Fe2 Hf3 Si3 [Cmcm]; r2SCAN meta-GGA; DOS at E_F: 0.42 per eV per atom
Na2 O7 Pu2 [C2/m]; r2SCAN meta-GGA; net magnetization: 0.36 μB per atom